AlCuAs₂ in P4̄2₁m, #113 / r²SCANh / calculated minimum vertical gap between the valence and conduction bands 1.53 eV / calculated band gap with SOC 1.00 eV / mass density 4.94 g cm⁻³ / energy above the lowest-energy combination of other phases 120 meV per atom
CaZr2N3 in P-3m1 / PBEsol / mass density 5.84 g cm⁻³ / energy above the lowest-energy combination of other phases -13 meV per atom / DOS at E_F 0.20 per eV per atom
Pb₂PtZr₆ in P6̄2m, #189 / r2SCAN / cell volume per atom 22.7 Å^3/atom
Cu₅Pt₂Ge in Pbam, #55 / r2SCAN / G-modulus 53 GPa / Young's modulus (Y) 144 GPa
Zn₂Rh₃Mg in P3̄m1, #164 / PBEsol / heat of formation -0.38 eV atom⁻¹
ThAlGa₃BaN₆ in P1, #1, compare: mixture / PBEsol against the same mixture relaxed again / PBEsol decomposition energy ΔE_decomp (compound minus competing-phase mixture) 97 meV per atom
Ga₂Se₅ in C2, #5 / r²SCAN+rVV10 / energy above the lowest-energy combination of other phases 29 meV per atom
V₃MgO₆ in P1, #1 / r²SCAN+U / cell volume per atom 11.2 Å^3/atom
Sc₃Tb₄Se₇ in R3̄m, #166 / isotropic Eliashberg theory in r²SCAN / superconducting critical temperature T_c from the isotropic Eliashberg equations 6.6 K
Mg₂Bi₄NaO₄F₉ in C2/c, #15 / G0W0 with spin-orbit coupling / calculated energy band gap 4.77 eV
TiUPa in P6/mmm, #191 / r2SCAN / energy above the lowest-energy combination of other phases 33 meV per atom / DOS at E_F 0.83 per eV per atom
K₃LuAs₂O₈ in P3̄m1, #164 / the Bethe-Salpeter equation (on r²SCAN's bands) / S_1 exciton binding energy (BSE) 1.294 eV / singlet–triplet exchange splitting of the lowest exciton 450.0 meV / f_osc (first bright exciton, optimal polarization) 1.1 per nm³ / total oscillator strength density of the lowest-lying bright exciton 0.71 per nm³ / E(first non-dark singlet) − E(S_1) 0.000 meV / energy of the first bright exciton relative to the lowest singlet exciton 0.000 meV
Au₆Ag₉KRb₂ in Pnma, #62 / r2SCAN / total magnetic moment per atom 0.00 Bohr magnetons per atom
Ti5O8 in Cm / r2SCAN / mass density 4.45 g cm⁻³ / energy above the lowest-energy combination of other phases 49 meV per atom / atomisation energy per atom 6.71 eV atom⁻¹ / DOS at E_F 0.15 per eV per atom
Mo₂MgN₂S₂ in P3̄m1, #164 / r²SCAN with the gap of HSE06, with independent particles / highest principal refractive index n_max (1550 nm) 3.44
Sc₂Tl₂Te₃Se in R3̄m, #166 / r2SCAN / G-modulus 23 GPa / Young's modulus (Y) 58 GPa